{"compound": "Cd4TlAs3", "space_group": "#166", "method": "DFT (r2SCAN)", "D_calc [g/cm3]": 6.98, "decomposition energy ΔE_d (compound minus competing phases) [meV per atom]": 5, "cohesive energy E_c [eV per atom]": 2.03, "density of states at the Fermi level [per eV per atom]": 0.02}
{"compound": "Sr2MnRuO6", "space_group": "#13", "method": "hybrid DFT (HSE06)", "D_calc [g/cm3]": 6.12}
{"compound": "Ga2GeSb", "space_group": "I-42d", "method": "r2SCAN+rVV10", "D_calc [g/cm3]": 5.45, "decomposition energy ΔE_d (compound minus competing phases) [meV per atom]": 92, "cohesive energy E_c [eV per atom]": 3.24, "density of states at the Fermi level [per eV per atom]": 0.48}
{"compound": "Ba4CaGd3Y4O15", "space_group": "#6", "method": "DFT (r2SCAN)", "D_calc [g/cm3]": 6.16, "decomposition energy ΔE_d (compound minus competing phases) [meV per atom]": 55, "cohesive energy E_c [eV per atom]": 6.41}
{"compound": "Co4Ni8CuZn3", "space_group": "#221", "method": "DFT (r2SCAN)", "D_calc [g/cm3]": 8.92, "decomposition energy ΔE_d (compound minus competing phases) [meV per atom]": 90, "cohesive energy E_c [eV per atom]": 4.04, "density of states at the Fermi level [per eV per atom]": 0.85}
{"compound": "MgSi3", "space_group": "#57", "method": "DFT (r2SCAN)", "D_calc [g/cm3]": 2.19, "decomposition energy ΔE_d (compound minus competing phases) [meV per atom]": 70, "cohesive energy E_c [eV per atom]": 3.94}
{"compound": "WMoCr2C4", "space_group": "R-3m", "system": "no spin", "method": "DFT (r2SCAN)", "D_calc [g/cm3]": 9.55, "cohesive energy E_c [eV per atom]": 6.20, "density of states at the Fermi level [per eV per atom]": 0.64}
{"compound": "BaLa5Ga3", "space_group": "#1", "method": "DFT (r2SCAN)", "D_calc [g/cm3]": 5.70, "decomposition energy ΔE_d (compound minus competing phases) [meV per atom]": 23, "cohesive energy E_c [eV per atom]": 3.83, "density of states at the Fermi level [per eV per atom]": 0.81}
{"compound": "LaHfNbO5", "space_group": "#29", "method": "DFT (r2SCAN)", "D_calc [g/cm3]": 7.49, "decomposition energy ΔE_d (compound minus competing phases) [meV per atom]": 43, "cohesive energy E_c [eV per atom]": 7.31}
{"compound": "BaTe", "space_group": "Cmcm", "method": "DFT (r2SCAN)", "D_calc [g/cm3]": 5.35, "decomposition energy ΔE_d (compound minus competing phases) [meV per atom]": 118, "cohesive energy E_c [eV per atom]": 4.16, "experiment": "BaTe (Fm-3m): cohesive energy = 707 kJ/mol (heats of formation); BaTe (phase not stated): density = 5.13 g/cm³ (cubic)"}
{"compound": "MoNi3As3", "space_group": "#8", "method": "r2SCAN+rVV10", "D_calc [g/cm3]": 8.50, "decomposition energy ΔE_d (compound minus competing phases) [meV per atom]": 56, "cohesive energy E_c [eV per atom]": 4.54, "density of states at the Fermi level [per eV per atom]": 0.51}
{"compound": "YNbPd2Se5", "space_group": "#1", "method": "r2SCAN+rVV10", "D_calc [g/cm3]": 6.31, "decomposition energy ΔE_d (compound minus competing phases) [meV per atom]": 113, "cohesive energy E_c [eV per atom]": 4.71, "density of states at the Fermi level [per eV per atom]": 0.42}
{"compound": "NbCuAu4As2", "space_group": "#12", "system": "no spin", "method": "r2SCAN+rVV10", "D_calc [g/cm3]": 13.15, "cohesive energy E_c [eV per atom]": 4.19, "density of states at the Fermi level [per eV per atom]": 0.237}
{"compound": "YFe3Si2", "space_group": "P6/mmm", "method": "DFT (r2SCAN)", "D_calc [g/cm3]": 6.03, "decomposition energy ΔE_d (compound minus competing phases) [meV per atom]": 35, "cohesive energy E_c [eV per atom]": 5.03, "density of states at the Fermi level [per eV per atom]": 0.20}
{"compound": "AlHTe", "space_group": "P3m1", "method": "r2SCAN+rVV10", "D_calc [g/cm3]": 4.16, "decomposition energy ΔE_d (compound minus competing phases) [meV per atom]": 60, "cohesive energy E_c [eV per atom]": 3.13}
{"compound": "GeRu2O6", "space_group": "#14", "method": "DFT (r2SCAN)", "D_calc [g/cm3]": 6.76, "decomposition energy ΔE_d (compound minus competing phases) [meV per atom]": 7, "cohesive energy E_c [eV per atom]": 5.12, "density of states at the Fermi level [per eV per atom]": 0.22}